Simulation summary

hybrid DFT (HSE06) gives Co substituting for W in WAl5 (P6322) (12.5% Co) a density of states within about 0.4 eV of the Fermi level of 0.182 states/eV per atom. hybrid DFT (HSE06) predicts that a Zn atom occupying a Pd lattice site (next to 4 Ag and 8 Pd) in orthorhombic Pd₃Ag (Cmmm) (substitution level 1/27) has a density of states within about 0.4 eV of the Fermi level of 0.655 states/eV per atom.